Calculated properties

| Formula | Symmetry | System | Functional | Remark | Only stable charge state [e] |
|---|---|---|---|---|---|
| rock-salt PbSe | Fm$\bar{3}$m | point defect Ca$_{Pb}$ | DFT-HSE06 | this method missed its lab check | 0.00 |
| Y$_3$Al$_5$O$_{12}$ garnet | - | point defect Gd$_{Al}$, site 16a, first coordination shell 6 × O, average site–O distance 1.92 Å | r2SCAN with HSE06 band edges | - | 0.00 |
| Aurivillius-phase SrBi$_2$Ta$_2$O$_9$ | Cmc2$_1$ | point defect Ba$_{Sr}$ | DFT-HSE06 | a further charge may be stable | 0.00 |
| Zn4SeS3 | P-43m | Te on Se's site, an ordered alloy | DFT-HSE06 | - | 0.00 |